ZrC (zirconium carbide) (Fm-3m), F interstitial defect, another low site, F takes a site of C and pushes that atom out, F next to 6 Zr and 1 C, host C displaced off the lattice sites, 0.21 Å from the nearest ideal C site by r2SCAN meta-GGA → closest F-Zr contact 2.36 Å, closest F-C contact 2.61 Å
hydroxylated α-Al2O3(0001), with 15.3 bridging OH per nm², band of the Ru-C stretch of C bonded to O and Ru (one mode per cell) at the reacting site after the step Ru(dmbd)(CO)3 → Ru(dmbd)(CO)2* + CO (dmbd = 2,3-dimethylbutadiene), 1.4 nm² cell by r²SCAN+rVV10 (remark: such values missed their lab check in r2SCAN+rVV10; the product may have lower forms; less sure, as it couples to atoms that were held) → ν̃_harm 499 cm^-1
Mg(C3H2O4)(OH)(H2O)3⁻ (aq), octahedral, singlet, ligand bound by 2 carboxyl O; ligand, in any protonation state: malonate by ωB97M-V/SMD//B3LYP-D4 with no outer waters → Wiberg index of the magnesium–carboxyl oxygen bond 0.11, Wiberg bond order of the Mg–hydroxide bond 0.12, minimum Mg–water Wiberg bond order 0.06, greatest Mg–Ow Wiberg index among the water ligands 0.09
InAlP2 (indium aluminum phosphide) (P-4m2), Mo atom occupying an In lattice site, with the pure elements as reservoirs by r²SCAN with HSE06 band edges (remark: not checked against measurements) → energy of defect formation with the Fermi level at the gap centre 2.11 eV, stable charge state q at midgap EF 1 e
sinoite (Si2N2O), C interstitial defect, in the lowest form on its migration path by HSE06 hybrid DFT (remark: a rival form or path lies close; not checked against measurements) → lowest eigenvalue of the elastic dipole tensor in charge state 0 (positive for lattice expansion) 2.6 eV, middle principal value of the elastic dipole tensor Pij at q = 0 (positive = expands the crystal) 6.1 eV, highest principal component of the elastic dipole tensor, P_max (charge state 0, positive for expansion of the host) 11.1 eV
HfO2 (Pca21), N on O's site next to Sc on Hf's site, charge +1, spin 1/2, on the O site with 3 Hf at a mean 2.10 Å, about C1 symmetry, nucleus: O with 3 Hf at 2.04 to 2.13 Å, 2.56 Å from the atom with the most spin by r²SCAN on HSE06 geometries (remark: the electron may be partly the host's own) → ¹⁷O quadrupolar coupling constant CQ 1.65 MHz, Voronoi atomic spin population ρ 0.034 electrons
amorphous In-Ga-Zn oxide (In:Ga:Zn = 10:1:1), O atom (bonded to 4 In at 2.11 to 2.25 Å), defect-free, quenched sample 7 by LAK on r²SCAN geometries (remark: such values missed their lab check; a learned potential made the glass) → ¹⁷O quadrupole coupling constant (C_Q) 2.57 MHz
Ga2O3 in the amorphous state, O atom (neighbours Ga at 1.85 Å (which has 5 O), Ga at 1.92 Å (4 O), Ga at 1.96 Å (4 O); 2.35 Å from the defect) at an O vacancy holding one H (charge -1; as H on metal; the missing O was bonded to 3 Ga; nearest metals Ga at 1.5 Å, Ga at 1.7 Å, Ga at 2.0 Å, Ga at 3.1 Å and Ga at 3.3 Å) by LAK on r²SCAN geometries (remark: such values missed their lab check; a learned potential made the glass; metals trap two of the electrons) → ¹⁷O quadrupole coupling constant (C_Q) 5.33 MHz, EFG tensor asymmetry 0.44
α-quartz GeO2 (P3121), N on O's site next to P on Ge's site, charge 0, C1 symmetry by PBEsol at r²SCAN's lattice → phosphorus–nitrogen bond distance in the defect center 1.552 Å
reaction Ir(MeCp)(chd)* → Ir(chd)* + (MeCp)* on Ir(211) precovered with 7.7 NH per nm², 1.82 nm² cell, chd: 1,3-cyclohexadiene by r²SCAN+rVV10//rev-vdW-DF2 (remark: the same calculation in rev-vdW-DF2 missed its lab check on clean surfaces' barriers; an adsorbate's ring lies on the surface, and has nearly left its metal; the barrier may be far too high, as the path may not begin at the reactant's lowest pose) → barrier height from the adsorbed reactant to the transition state 0.53 eV
RhAl (Pm-3m), Mg migration by the vacancy mechanism, on Rh's site, paired with a vacancy of Rh by PBEsol on r²SCAN geometries (remark: not checked against measurements; an upper bound; activation energies built on it missed their lab check) → 3D migration barrier 3.68 eV, highest saddle-point energy for solute jumps, relative to the most stable solute–vacancy pair 1.51 eV
H_i defect near the interface of nitrided SiO2 on the (11-20) face of 4H-SiC, 1.4 Å into the amorphous SiO2 from interface 1, bonded to 1 N at charge +1, bonded to 1 Si at charge -1 by HSE06 hybrid DFT (remark: one site in one model; one charge is only metastable; the H stays a proton, with its electrons on the stack's own atoms; its depth differs with its charge; this method missed its lab check) → position of the +1/0 charge transition level relative to the valence-band maximum of 4H-SiC 3.57 eV, ε(+1/0) relative to the conduction band minimum of 4H-SiC, measured downward -0.44 eV, +1/0 CTL referenced to the VBM of amorphous SiO2 6.12 eV, EC − Et (+1/0, a-SiO2) 1.36 eV
the reaction CH3CHCH2* → CH3CHCH* + H* on Sc/Si-terminated ScSi(010) (axes c < a < b) by harmonic transition-state theory on r²SCAN+rVV10//rev-vdW-DF2 (remark: the same calculation in rev-vdW-DF2 missed its lab check on barriers) → log10 kf(200 °C) in s⁻¹ 5.2, log10 kf(300 °C) in s⁻¹ 6.7, log10 kf(400 °C) in s⁻¹ 7.8, log10 kb (s⁻¹ per site, unit coverages) at 300 °C 5.1, log₁₀ of the surface reaction probability per collision from the gas phase at 300 °C -2.5
O-site F dopant in a-InGaZnO4 (270 K/ps quench), at an O site originally bonded to Ga at 1.87 Å, Zn at 2.03 Å, Zn at 2.05 Å, In at 2.26 Å by r2SCAN meta-GGA (remark: a learned potential made the glass; not checked against measurements; one site in one model; may include the glass's own relaxation; includes a lasting rearrangement of the glass) → Fermi level, counted upwards from the conduction band minimum, at which the ion takes two electrons and parts into a neutral O vacancy and a distant ion (charge +1) 0.83 eV
gas-phase protolysis of the zirconium complex Zr(N(CH3)2)4 by N2H4 to give Zr(N(CH3)2)3(NH2NH) + HN(CH3)2 by ωB97X-D3(BJ) → entropy change from separated reactants to the transition state on the singlet potential energy surface at 298 K and 1 bar -200.9 J/(mol K), change in zero-point energy on going from the free reactants to the singlet transition state -0.4 kJ mol⁻¹
Al-Ir compound Al3Ir (P63/mmc), isolated [10-10] wire in vacuum, 0.79 nm in diameter,, 24 atoms per repeat, as Al18Ir6, 300 K, current along the wire by PBEsol + non-self-consistent spin-orbit coupling on rescaled r²SCAN geometries (remark: not checked against measurements) → Sharvin conductance 3.23 G₀, Sharvin conductance per unit cross section GSh/A 0.506 ×10¹⁵ S/m², (G_bal/A)/(G_bal/A)_bulk 1.94, conductivity relative to bulk at the same constant relaxation time 1.19
a shorted capacitor of tetragonal (P4mm) PbZr0.5Ti0.5O3 (001) between Pd(001) electrodes, 16 cation planes thick, ending in (Zr,Ti)O2 below and PbO above, ordered alloy, fcc Pd strained to fit the film, single domain by PBEsol on r²SCAN+rVV10 geometries (remark: not checked against measurements; sensitive to the k-mesh; sensitive to spin; an interface reacted) → ΔΦBn (mean of top and bottom interfaces, up minus down polarization) 0.70 eV
β-Si3N4(0001) with 6.0 NH2 and 6.0 NH per nm², reaction N-SiH(NMe2)2* + NH2 → N-SiH(NMe2)(NMeCH2)* + NH3 (hydrogen abstraction by a radical; following N-H* + SiH(NMe2)3 → N-SiH(NMe2)2* + HNMe2; the grafted Si is bonded to one NH of the surface), 1.50 nm² cell by HSE06-D3(BJ)//r²SCAN+rVV10 with a CCSD(T) cluster correction (remark: not checked against measurements; no other adsorption site was searched) → reactant adsorption energy (negative if bound) 0.06 eV
MgZnO2 (Pmc21) with Ga on 6.25% of the Zn sites (1.3×10²¹ cm⁻³), ordered alloy, periodic array of neutral dopants, at the undoped r2SCAN lattice, no spin-orbit coupling by TASK on r²SCAN geometries (remark: the same calculation in HSE06 missed its lab check) → calculated shift in band-gap energy when the undoped host is given as many electrons, balanced by a uniform positive background charge -0.095 eV, optical gap widening in a charged cell of the undoped host with as many extra electrons and a uniform positive background 0.948 eV, electron optical mass in the jellium-doped pure host at equal carrier density 0.512 m_e, Drude plasma frequency of the pristine host with the same electron concentration and a uniform compensating background 1.89 eV
initially bare Mo(100), then modified (added F: 5.1 per nm²), recoil ejection of Mo from the surface, kick along the outward normal to the Mo atom, which has 9 Mo-Mo and 1 Mo-F bonds to the surface and lies 1.48 Å below the highest atom, 0.79 nm² cell at 0 K, one trajectory after a recoil of 7.082 eV by r²SCAN molecular dynamics → potential energy gain after 178.55 fs 6.16 eV, potential energy gain after 230.73 fs 6.05 eV
Ta2Si (I4/mcm), free-standing 1.17 nm thick (101) film, 18 atomic layers, both faces Ta-terminated and cut 0.34 Å above the next Si layer, 300 K, current along [010] by r2SCAN meta-GGA (remark: not checked against measurements) → ballistic conductance per width G/W at -0.2 eV relative to the Fermi level 4.62 G₀/nm, ballistic conductance per width G/W at -0.1 eV relative to the Fermi level 4.64 G₀/nm, ballistic conductance per width G/W at +0.1 eV relative to the Fermi level 3.77 G₀/nm, ballistic conductance per width G/W at +0.2 eV relative to the Fermi level 4.03 G₀/nm
P21/c monoclinic phase of HfO2 with Be dopants at 3.12% of cation sites and charge-neutralizing O vacancies at 1.56% of sites, clamped to the polar phase's (111) plane at -2% biaxial strain, in its own lowest orientation, one quasi-random Hf31BeO63 cell by r²SCAN+rVV10 (remark: not checked against measurements; the monoclinic phase is strongly distorted) → average low-frequency dielectric constant at constant strain 20.2, static out-of-plane κ at fixed strain, long axis ≈55° and twofold axis ≈55° from the film normal, normal within its acute angle 20.3, direction-averaged optical permittivity 4.52, minimum principal value of the static relative permittivity tensor at fixed strain 15.0, middle eigenvalue of the static dielectric tensor at fixed strain 19.9, largest principal static relative permittivity ε^S 25.7
excess W atom in non-crystalline Al3O3N, charge +4, mean over cells' lowest sites by r2SCAN meta-GGA (remark: a learned potential made the glass) → net atomic charge of W from Bader analysis 2.13 e, total magnetic moment 1 μ_B
α-cristobalite SiO2(101) at a hydroxyl coverage of 4.9 nm⁻² (one OH per silanol Si), reaction O-H* + NbF5 → O-NbF4* + HF (first ligand exchange), 1.63 nm² cell by rev-vdW-DF2//r²SCAN+rVV10 (remark: r2SCAN+rVV10 missed its lab check on barriers; the path ends above the lowest product, and the step's own rise may be far lower) → overall activation energy (maximum energy increase from any state to any later state, including desorption) 1.08 eV